DFT results

| Compound | Case | Theory | Remark | Result |
|---|---|---|---|---|
| an adatom of Sb on free-standing monolayer 1T-HfS2 | - | dielectric-dependent range-separated hybrid r²SCAN | depends on the cell's size; such values missed their lab check | (0/−) CTL above the VBM 2.57 eV; (0/−) CTL below the CBM 0.48 eV; (0/-1) transition level referenced to vacuum -4.92 eV |
| a-SiOₓ with x = 1.5 and one extra In atom | mean over cells' lowest sites | PBEsol on r²SCAN geometries | not checked against measurements; the glass is a bond-switching model; charge or spin leaves the guest in some cells; a charge between them is left out, as it didn't stay on the guest; inside a band | (3+/+) CTL above the VBM -0.96 eV |